Computed values

Within HSE06 on r2SCAN+rVV10 geometries, Si-doped monoclinic ZrO2 (P21/c) with 3.12% of cation sites doped and uncompensated O vacancies on 1.56% of O sites (relaxed lattice parameters and positions (zero stress), one Zr31SiO63 SQS, no configurational averaging) (remark: not checked against measurements) is found to have a ΔE relative to the polar Pca2_1 phase of -47.4 meV per formula unit.
the P21/c monoclinic phase of ZrO2 with Ti dopants occupying 6.25% of cation sites (epitaxially strained to the (111) plane of the polar phase at -1% biaxial strain, in its own lowest-energy orientation, single Zr30Ti2O64 SQS) was studied in r2SCAN+rVV10 (remark: the monoclinic phase is strongly distorted), where its effective coordination number (ECN) of Ti equals 5.2, its mean bond length at Ti sites equals 1.957 Å, its effective coordination number (ECN) of Zr equals 6.3, its mean bond length at Zr sites equals 2.125 Å, its effective coordination number (ECN) of O equals 3.2 and its mean bond length at O sites equals 2.115 Å.
Within CCSD(T)//PBE0-D3(BJ), the gas-phase reaction SiH3Cl + H2O → SiH2Cl(OH) + H2 (remark: not checked against measurements; the barrier from the reactants' complex may be much higher) is found to have an enthalpy of activation at 298 K (one step, relative to separated reactants) of 138.7 kJ mol⁻¹.
Within PBE0-D3(BJ)//ωB97X-D3(BJ), the gas-phase dissociative ionization e⁻ + Sr(O2CH)2 → Sr(O2CH) + O2CH⁺ (rearranged) + 2 e⁻ (remark: not checked against measurements) is found to have a thermodynamic threshold energy at 0 K of 13.07 eV.
The reaction O-[C4H12NSi]* + Ru(acac)3 → O-Ru(acac)2* + [C4H12NSi]acac (Ru(acac)3 = tris(acetylacetonato)ruthenium) at a full inhibitor layer of bis(dimethylamino)dimethylsilane (bound by SiMe2(NMe2)2 + H* → SiC4H12N* + C2H7N; 0.7 per nm²) on SiOCH, modeled as methylated amorphous SiO2 with 2.8 Si-CH3 and 1.4 OH per nm² (surface cell area 1.45 nm²) was studied in HSE06-D3(BJ)//r2SCAN+rVV10 (remark: not checked against measurements; one patch of a glass that a learned potential made; the slab may have a lower form), where its final-state energy with products adsorbed, relative to reactants at infinite separation equals 0.06 eV and its reaction energy between isolated reactants and isolated products equals 1.75 eV.
Si impurity replacing Hf at the 180° DW on (010) in the polar o-phase (Pca2_1) of HfO2 (with the tetragonal pattern reversed and the polar layers in register, which is locally Pbca, at +1% biaxial strain across the polar axis, charge 0, defect at (0, 0, 0) of the non-polar parent's cell, one defect per 53 Å² of wall) was studied in LDA on r2SCAN+rVV10 geometries (remark: not checked against measurements), where its defect-to-DW binding energy (positive means attraction) equals -0.002 eV and its energy difference between the two domains (absolute value) equals 0.000 eV.
Within r2SCAN+rVV10, an O atom (in CO2; bonded to C, and to Si of the surface) of reacted CO2 (inserted into a surface Si-Si bond) on Si(100)-(2×1) slab with one OH at the same end of every dimer in a row and one H at the opposite end (surface coverage 0.85 nm⁻²) (remark: other products may be lower) is found to have a bonded O–C distance of 1.36 Å, a bond length between adsorbate O and surface Si of 1.68 Å and a height above the topmost non-hydrogen atom of the adsorbate-free surface of -0.5 Å.
Within scalar-relativistic CCSD(T), an isolated pair of neutral Tc and Sb atoms (lowest electronic state found, head-on collision, by centre-of-mass energy) (remark: not checked against measurements; less sure, as one determinant describes the pair poorly) is found to have a distance of closest approach at 30 eV of 1.511 Å.
Within r2SCAN on HSE06 geometries, As on O's site in monoclinic HfO2 (P21/c) (charge +2, spin 1/2, on the O site with 3 Hf at a mean 2.08 Å, about C1 symmetry, nucleus: Hf with 6 O at 2.02 to 2.29 Å and 1 As at 2.83 Å, 2.83 Å from the atom with the most spin) (remark: this charge is never the stable one) is found to have a net spin within the atom's Voronoi cell of 0.096 electrons.
Within r2SCAN-D4//ωB97X-D3(BJ), the gas-phase ligand exchange WCl6 + SiH(CH3)3 → WHCl5 + SiCl(CH3)3 (remark: not checked against measurements; part of the path wasn't followed, so the barrier may be higher) is found to have a Δ‡H at 298 K (singlet PES, referenced to separated reactants) of 67.5 kJ mol⁻¹.
Within r2SCAN+rVV10, (10-10) LaCl3 (1.96 nm² supercell) is found to have a slab VBM vs. vacuum of -8.01 eV and a vacuum-aligned CBM energy of the slab of -3.68 eV.
Within PBEsol on rescaled r2SCAN geometries, the complex formed by two interstitial carbon atoms in cubic Cu (Fm-3m) (supercell size: 108 sites) (remark: not checked against measurements) is found to have an Eb of the most stable configuration found (Eb > 0 for attraction) of 0.119 eV.